First-principles data

When tetragonal AlGaAs₂(112) [zincblende (110)] covered by tetragonal AgInS₂(110), fit 2 is calculated with r2SCAN+rVV10, the work of separation is 1.49 J/m², the shortest distance across is 2.26 Å and the interface dipole is 0.17 eV.
We ran r2SCAN with HSE06 band edges on ZrGa on GaP(110) (remark: this method failed its lab check) and found that its electron barrier is 1.24 eV and its hole barrier is 1.00 eV.
We ran r2SCAN on NiZn on AlGaN2(0001) and found that its interface energy is 1.52 J/m².
We ran r2SCAN on crystalline W3Zr on amorphous Al2O3 (remark: a learned potential made the glass; this method failed its lab check) and found that its effective work function is 3.876 eV.
When hexagonal SrAs(101̄0) covered by tetragonal Ba₂ZnN₂(001) is calculated with r2SCAN+rVV10, the work of separation is 0.78 J/m², the shortest distance across is 2.51 Å and the interface dipole is -0.70 eV.
We ran r2SCAN on crystalline HfNbN₂ on amorphous Al₂O₃, with 7 interfacial O atoms per nm² (remark: a learned potential made the glass; this method failed its lab check) and found that its effective work function is 5.111 eV.
When the interface between Ir₂Si and Ge(001) is calculated with r2SCAN with HSE06 band edges, the electron barrier is 0.80 eV and the hole barrier is -0.15 eV.
We ran r2SCAN+rVV10 on scheelite-type CaWO₄(101) covered by hexagonal YCu₅(101̄0) (remark: this method failed a lab check: work of separation) and found that its work of separation is 0.94 J/m².
We ran r2SCAN+rVV10 on Nowotny–Juza LiZnN(110) covered by cubic C(110) and found that its shortest distance across is 1.36 Å.
We ran r2SCAN+rVV10 on RuAl(110)/rock salt-type MgO(110) (remark: this method failed a lab check: a work of adhesion's change between two substrates) and found that its work of separation is 2.23 J/m², its work of adhesion (at most twice the metal's surface energy) is 2.23 J/m² and its contact angle is 100 degrees.
We ran r2SCAN+rVV10 with HSE06 band edges on Ga(010)/rutile-type MgF₂(100) and found that its electron barrier is 3.03 eV.
We ran r2SCAN+rVV10 with HSE06 band edges on a cubic CoSi₂(110) contact to orthorhombic perovskite CaMnO₃(001) (remark: this method failed a lab check: a barrier's change between two metals on one substrate) and found that its electron barrier is -0.31 eV and its hole barrier is 2.22 eV.
We ran r2SCAN+rVV10 with HSE06 band edges on a cubic Laves phase YPt₂(111) contact to orthorhombic Te₂SO₇(110) (remark: this method failed a lab check: a barrier's change between two metals on one substrate) and found that its electron barrier is 1.25 eV and its hole barrier is 3.58 eV.
When FeB-type TiB(210) covered by orthorhombic LaRh(010) is calculated with r2SCAN+rVV10, the work of separation is 2.26 J/m², the shortest distance across is 2.20 Å and the contact potential is -1.57 eV.
When the MgS₁₋ₓSeₓ (x = 0.6875)/ZnₓCd₁₋ₓS (x = 0.1875) heterojunction, strained to Zn₀.₁₈₇₅Cd₀.₈₁₂₅S (001) is calculated with HSE06 + SOC, the electron barrier from the first layer into the second is -1.183 eV, the hole barrier from the first layer into the second is -0.248 eV, the calculated first layer's gap is 3.690 eV and the calculated second layer's gap is 2.260 eV.
When Pm-3m LaPd3(111) on R-3m RbLuO2(0001) is calculated with r2SCAN+rVV10 (remark: this method failed a lab check: work of separation), the work of separation is 0.46 J/m².
When Au₃Ta on amorphous HfSiO₄ is calculated with r2SCAN with HSE06 band edges (remark: a learned potential made the glass; doubtful), the hole barrier is 4.226 eV.
When R-3m SrCN2(01-12) on I4/mmm BaO2(001) is calculated with r2SCAN+rVV10 with HSE06 band edges, the valence offset (film less substrate) is 0.35 eV and the conduction offset (film less substrate) is 0.91 eV.
We ran r2SCAN+rVV10 on P42/mnm IrO2(110) on P-3m1 ZrS2(0001) and found that its shortest distance across is 1.62 Å and its interface dipole is 0.70 eV.
We ran r2SCAN on the interface between Ni₄B₃ and 4H-SiC(0001̄) and found that its interface energy is 1.62 J/m².
When tetragonal YPO₄(100) covered by tetragonal Ba₂PbO₄(110) is calculated with r2SCAN+rVV10, the work of separation is 1.31 J/m², the shortest distance across is 2.11 Å and the interface dipole is -0.58 eV.
When single-layer MoS₂ contacted by Y(101̄0) is calculated with r2SCAN+rVV10, the unrelaxed work of separation is 2.342 J/m², the spacing is 1.934 Å, the work function of the contact is 3.494 eV and the change of vacuum level on adding the sheet is 1.336 eV.
We ran r2SCAN+rVV10 on the SnSe₂/Bi₂Te₂S vdW heterojunction and found that its binding energy is 13.50 meV/Å², its spacing is 3.583 Å and its interface dipole is 0.068 eV.
We ran r2SCAN+rVV10 on stannite-type Ag₂ZnSnS₄(110) covered by rhombohedral GeSb₂Te₄(0001) and found that its work of separation is 0.32 J/m², its shortest distance across is 2.96 Å and its interface dipole is -0.90 eV.
When single-layer SnS contacted by Au(111) is calculated with r2SCAN+rVV10 with HSE06 band edges (remark: this method failed a lab check: a barrier's change between two contacts, against spectra), the electron barrier is 1.172 eV and the hole barrier is 0.966 eV.
We ran r2SCAN on the interface between Eu and AlGaN₂(0001̄) and found that its interface energy is -0.14 J/m².
When an amorphous Ta₀.₆Mg₀.₄O₁.₉ gate dielectric on 4H-SiC is calculated with r2SCAN with hybrid band edges (remark: a learned potential made the glass), the hole barrier is 2.575 eV.
When Pt(001)/ζ-Fe2N-type V₂C(110) is calculated with r2SCAN+rVV10 (remark: this method failed its lab check), the work of separation is 5.62 J/m², the work of adhesion (at most twice the metal's surface energy) is 5.00 J/m² and the contact angle is 0 degrees.
When largely disordered AlBa on amorphous ZrO2 with 4.5 O/nm² between them is calculated with r2SCAN (remark: a learned potential made the glass; this method failed its lab check), the effective work function is 3.513 eV.
When crystalline Mo3NbN4 on amorphous ZrO2 with 7 O/nm² between them is calculated with r2SCAN (remark: a learned potential made the glass; this method failed its lab check), the effective work function is 5.070 eV.
When Sn(100)/rock salt-type MgO(110) is calculated with r2SCAN+rVV10 with HSE06 band edges, the electron barrier is 2.92 eV.
When Al₃Sc(111)/FeB-type HfSi(210) is calculated with r2SCAN+rVV10, the work of separation is 2.56 J/m², the work of adhesion (at most twice the metal's surface energy) is 2.56 J/m², the contact angle is 45 degrees and the spacing is 2.01 Å.